DFT results

We ran MACE-MPA-0 (machine-learned potential) on In₂GaP₃ in Imm2, No. 44 and found that its average volume per atom is 24.7 Å³ per atom.

When GeC in P6₃/mmc, No. 194 is calculated with LDA (remark: doubtful: the gap is so narrow that the bands may be inverted), the electron effective mass is 0.08 mₑ.

We ran LDA on spinel Mg₂VO₄ (antiferromagnetic order between adjacent (001) planes) and found that its total magnetic moment per atom is 0.00 μB per atom.

When TiV₂NbO₈ in C2/m, No. 12 (under biaxial strain of +0.5% in the (010) plane) is calculated with PBE, the longest V–X distance (X = first-shell neighbor) is 2.019 Å and the perpendicular strain ε⊥ along the (010) normal is -0.301 %.

We ran r²SCAN on Al3B5N8 in Pmm2 and found that its calculated energy band gap is 3.99 eV.

We ran optB88-vdW on SnSi₄C₂Ge₃ in Cm, No. 8 (remark: doubtful: it includes the strain energy of another functional's geometry) and found that its formation energy from the elements is 0.24 eV atom⁻¹.

When Sc2InGaSe6 in R3 (+1% biaxial strain in the (0001) plane) is calculated with GLLB-SC, the calculated minimum direct energy gap is 1.699 eV.

We ran PBEsol on Ga₄AlAs₄Sb in Imm2, No. 44 (-2.4% [001] uniaxial strain) and found that its average volume per atom is 24.2 Å³ per atom.

We ran PBEsol on Co₄HfTiGe₄ in Cmmm, No. 65 and found that its formation energy from the elements is -0.42 eV atom⁻¹.

When Sr2CuFe2O5 in Immm is calculated with PBE+U, the total magnetic moment per atom is 0.00 μB per atom.

When LiRuCd₂ in Fm3̄m, No. 225 (cell parameters taken from LiRuIn₂) is calculated with PET-OMat-S (machine-learned potential) (remark: without LO-TO splitting), the highest optical phonon frequency at Γ is 303 cm-1.

We ran PBEsol on VTaO4 in I41md and found that its formation energy from the elements is -2.70 eV atom⁻¹.

When Nb₂CN in Pmc2₁, No. 26 (under 4.5 GPa) is calculated with optB88-vdW, the near-Fermi-level density of states (DOS, window half-width ≈ 0.2 eV) is 0.640 states/eV per atom.

When SnCdO₂ in Cm, No. 8 (ordering with Cm symmetry, 33% of pairs unlike) is calculated with PBE, the average volume per atom is 19.6 Å³ per atom.

When SrFeO₂ in P4/mmm, No. 123 (spin-restricted) is calculated with PBE, the near-Fermi-level density of states (DOS, window half-width ≈ 0.4 eV) is 1.074 states/eV per atom and the E − EFM (reference started ferromagnetic) is 758.6 meV per Fe atom.

We ran PBE on Sr₂ZrTiO₆ in Pmm2, No. 25 and found that its formation energy from the elements is -3.21 eV atom⁻¹.